compound  space group  method  energy of mixing from Mg2SeTe and Mg2STe in the P3m1 structure [meV/atom]
trigonal Mg6SeS2Te3  #157  HSE06  -1.145